amorphous InGaZnO4, Zn atom (neighbours O at 1.88, 1.91, 1.98 and 2.06 Å; nearest metal In at 2.92 Å; 2.21 Å from the defect) at interstitial H (charge +1; as a hydroxyl; nearest metals Zn at 2.2 Å, In at 2.5 Å, In at 2.6 Å, Ga at 2.6 Å and In at 2.7 Å) by LAK ΔSCF on r2SCAN geometries (remark: not checked against measurements; a learned potential made the glass; without the cell's charged background, about 0.2 eV higher per unit of positive charge) -> Zn 2p core-level binding energy shift relative to the Zn average in the defect-free film 0.51 eV